Simulation summary

Within ωB97M-V//r²SCAN+rVV10, the reaction Mg* + 2 F* + HCOOH(g) → Mg vacancy + MgF(HCOO)(g) + HF(g) at a top Mg atom (originally bonded to 5 F) on MgF2(110) (1.58 nm² cell) (remark: r2SCAN+rVV10 missed its lab check on which materials etch) is found to have an overall reaction energy per atom removed of 5.52 eV.
Within r²SCAN+rVV10, the reaction Hf* + 4 Cl* + 2 Hdmae(g) → Hf vacancy + HfCl2(dmae)2(g) + 2 HCl(g) (dmae = 2-dimethylaminoethoxide) at a top Hf atom (originally bonded to 4 O and 3 Cl) on chlorinated m-HfO2(-111), Cl areal density 9.2 × 10¹⁴ cm⁻² (1.31 nm² cell) (remark: this method missed its lab check on which materials etch; includes the strain of a crowded layer; may include a rearrangement of the surface) is found to have an overall reaction energy per atom removed of 0.70 eV.
The etch reaction HfF4(s) + PEt3(g) → HfF4(PEt3)(g) of HfF4 (bulk) (C2/c) was studied in RPBE//r²SCAN+rVV10 (remark: only r2SCAN+rVV10 has a lab check's verdict), where its overall reaction energy per atom removed equals -0.08 eV.
Within HSE06-D3(BJ)//r²SCAN+rVV10, the etch reaction MgCl2(s) + 2 pyridine(g) → MgCl2(py)2(g) (py = pyridine) of MgCl2 (bulk) (R-3m) (remark: only r2SCAN+rVV10 has a lab check's verdict) is found to have an overall reaction energy per atom removed of 0.08 eV.
The reaction Ga* + 3 F* + 3 Sn(acac)2(g) → Ga vacancy + Ga(acac)3(g) + 3 SnF(acac)(g) at a top Ga atom (originally bonded to 3 F and 2 O) on (010) surface of fluorinated β-Ga2O3, 11.6 F atoms/nm² (1.37 nm² cell) was studied in r²SCAN+rVV10 (remark: this method missed its lab check on which materials etch; the surface is metastable, as it has a lower form), where its overall reaction energy per atom removed equals 3.01 eV.
The reaction Zr* + 4 F* + 3 Sn(acac)2(g) → Zr vacancy + ZrF(acac)3(g) + 3 SnF(acac)(g) at a top Zr atom (originally bonded to 6 F) on β-ZrF4(100) (1.54 nm² cell) was studied in RPBE//r²SCAN+rVV10 (remark: r2SCAN+rVV10 missed its lab check on which materials etch), where its overall reaction energy per atom removed equals 0.01 eV.
Within rev-vdW-DF2//r²SCAN+rVV10, the reaction Ni* + 2 F* + Hacac(g) → Ni vacancy + NiF(acac)(g) + HF(g) at a top Ni atom (originally bonded to 5 F) on NiF2(110) (1.20 nm² cell) (remark: r2SCAN+rVV10 missed its lab check on which materials etch) is found to have an overall reaction energy per atom removed of 3.41 eV.
Within r²SCAN+rVV10, the etch reaction CoCl2(s) + HCOOH(g) → CoCl(HCOO)(g) + HCl(g) of CoCl2 (bulk) (R-3m) is found to have an overall reaction energy per atom removed of 2.52 eV.